gas-phase dissociative electron attachment e⁻ + GeEt4 → GeEt3⁻ + C2H5 by ωB97M-V//ωB97X-D3(BJ) (remark: not checked against measurements) => thermodynamic threshold energy at 0 K 1.95 eV
gaseous YCp2, name: bis(cyclopentadienyl)yttrium by ωB97M-V without VV10//ωB97X-D3(BJ) (remark: not checked against measurements) => average static electronic dipole polarizability 31.8 Å3
amorphous In-Ga-Zn-O (In:Ga:Zn = 1:1:2), O atom (neighbours Zn at 1.96 Å (which has 4 O), Zn at 2.07 Å (4 O), In at 2.08 Å (5 O), In at 2.15 Å (5 O); 2.89 Å from the defect) at interstitial H (charge -1; as H on metal; nearest metals Ga at 1.6 Å, Zn at 2.1 Å, Zn at 3.0 Å, In at 3.2 Å and Zn at 3.3 Å) by HSE06 on r2SCAN geometries (remark: such values missed their lab check; a learned potential made the glass; usually not the lowest form at this charge; includes a lasting rearrangement of the glass) => ¹⁷O quadrupolar coupling constant C_Q 2.77 MHz, asymmetry parameter η of the electric field gradient tensor 0.24
an isolated pair of neutral Cl and Nb atoms, lowest electronic state found, head-on collision, by centre-of-mass energy by scalar-relativistic LDA (remark: not checked against measurements) => distance of closest approach at 1 eV 1.665 Å, distance of closest approach at 3 eV 1.609 Å, distance of closest approach at 10 eV 1.479 Å, distance of closest approach at 30 eV 1.289 Å, distance of closest approach at 100 eV 1.029 Å, distance of closest approach at 300 eV 0.791 Å
the reaction Al(CH3CH(CH2)CH3)2(Cp)* → Al(CH3CH(CH2)CH3)(Cp)* + CH3CH(CH2)CH3* on Al-terminated θ-CuAl2(001) by RPBE//rev-vdW-DF2 (remark: the reactant is unbound in this method, so this means little) => barrier height from the adsorbed reactant to the transition state 0.22 eV
bare Cu(111) slab, reaction SiH2I2 → SiH2I* + I*, at a gas pressure of 10 Pa, in a 0.88 nm² simulation cell by transition-state theory on optB88-vdW//r2SCAN+rVV10 (remark: r2SCAN+rVV10 missed its lab check on sticking probabilities; an upper limit; no saddle was found; the adsorbed molecule has a nearly broken bond) => log10(r<sub>net</sub> / s⁻¹) per site at 150 °C, competing reactions neglected 4.2, log10(r<sub>net</sub> / s⁻¹) per site at 250 °C, competing reactions neglected 4.1, log10(r<sub>net</sub> / s⁻¹) per site at 350 °C, competing reactions neglected 3.2, log10(r<sub>net</sub> / s⁻¹) per site at 450 °C, competing reactions neglected 1.1
α-quartz SiO<sub>2</sub>, Cu on the Si site, charge +1, spin 2, about C2 symmetry, nucleus: O with 1 Si at 1.65 Å and 1 Cu at 1.74 Å, 1.74 Å from the atom with the most spin, mean of 2 alike by HSE (remark: a lower, rearranged state exists) => PAW-sphere p spin population of the atom 0.402 electrons
CH<sub>3</sub>C* → CH<sub>3</sub>* + C* on Pt(111) by RPBE//rev-vdW-DF2 (remark: not checked against measurements) => reaction energy relative to isolated adsorbed species, without coadsorbate interactions 1.04 eV
180° DW on (10-10) in wurtzite-type Al<sub>0.926</sub>Mg<sub>0.037</sub>Zr<sub>0.037</sub>N, zigzag IDB*, single disorder realization, 216 sites by r2SCAN+rVV10 => monodomain lattice parameter a 3.133 Å, c<sub>single</sub>-domain 4.995 Å
adsorbed AlClI<sub>2</sub> on Al/Sc-terminated Al<sub>3</sub>Sc(111) by rev-vdW-DF2 => shortest Al(adsorbate)–Al(surface) bond length 2.71 Å, d(Al_ads–Sc_surf), shortest 3.04 Å, d(Cl_ads–Sc_surf), shortest 2.83 Å, d(I_ads–Sc_surf), shortest 3.15 Å, Al–Cl bond length in the adsorbate 2.21 Å, Al–I bond length in the adsorbate 2.71 Å
interstitial C near the interface of SiO2 on 4H-SiC(11-20), 0.9 Å into the amorphous SiO2 from interface 1, bonded to 1 C + 2 Si at charge +2, bonded to 1 C + 2 Si at charge -2, Fermi level at the VBM of 4H-SiC, against graphite by HSE (remark: one site in one model; includes a wider rearrangement of the stack; the defect moves or rebonds away from this site; not checked against measurements) => formation energy (q = -1) 6.62 eV
Si–Si backbond rupture by OH⁻ in an aqueous medium at a Si(100) site modeled as SiF<sub>2</sub>-Si on an edge of a Si10 cage with H termination, 3 additional explicit water molecules, 1 M etchant, associative mechanism by r2SCAN-D4/SMD//B3LYP-D4 (remark: this method missed its lab check) => Gibbs free energy of association of the separated reactants into the reactant complex at 25 °C 32.9 kJ mol⁻¹, G<sub>rel</sub> of the 1st intermediate (adduct, T = 25 °C, referenced to separated reactants) -45.9 kJ mol⁻¹, free energy of intermediate 2, with the bond cleaved and a new group on the centre, relative to the isolated reactants at 25 °C -40.5 kJ mol⁻¹, Gibbs free energy of TS3 (H transfer) relative to the separated reactants at 25 °C -40.8 kJ mol⁻¹, ΔG<sub>PC</sub> relative to isolated reactants (T = 25 °C) -139.7 kJ mol⁻¹